Computed values

rVV10 gives Pt2ZnGe2 (P-3m1) (at 8 GPa) a cell volume per atom of 17.1 A^3/atom.
CHGNet 0.3.0 (machine-learned potential) gives Pd2Ni3In2 (C2/m) a cell volume per atom of 14.9 A^3/atom.
SevenNet-l3i5 (machine-learned potential) gives CsKSF6 (P312) a cell volume per atom of 22.5 A^3/atom.
rVV10 predicts that CSe2 (carbon diselenide) (P42/mnm) has a cell volume per atom of 29.4 A^3/atom.
GGA-PBEsol predicts that FeNi2 (P-3m1) has a cell volume per atom of 10.6 A^3/atom.
HSE06+D3 gives n-butane (C4H10) (remark: doubtful: two programs disagree under rVV10) a cell volume per atom of 7.7 A^3/atom.
PET-OMat-S (machine-learned potential) predicts that Sc4Sb2PSe (P4/mmm) has a cell volume per atom of 22.7 A^3/atom.
rVV10 gives C6H2B2Cl2Se4 (P-1) (-1% biaxial strain in the (001) plane) a cell volume per atom of 18.6 A^3/atom.
BEEF-vdW gives C12H12I4CuN2 (P-1) a cell volume per atom of 15.5 A^3/atom.
DFT-LDA gives B4P3Sb (Amm2) a cell volume per atom of 12.7 A^3/atom.
r2SCAN meta-GGA gives Mn6Cu2In (Immm) (remark: not the ground state; doubtful) a cell volume per atom of 11.8 A^3/atom.
PET-OMAD-S (machine-learned potential) gives B4P2BiSb (P3m1) a cell volume per atom of 15.1 A^3/atom.
MACE-MPA-0+D3(BJ) (machine-learned potential) gives ordered ZrSi0.5Ge0.5O4 (I-4m2) a cell volume per atom of 11.6 A^3/atom.
PET-OMat-S (machine-learned potential) predicts that Nb8CuNi3Al12 (R-3m) has a cell volume per atom of 15.1 A^3/atom.
PET-MAD-S 1.6+D3(BJ) (machine-learned potential) gives ordered GaSe0.625S0.375 (P3m1) a cell volume per atom of 23.2 A^3/atom.
r2SCAN meta-GGA predicts that Y6N5F (C2/m) (+1% biaxial strain in the (001) plane) has a cell volume per atom of 14.9 A^3/atom.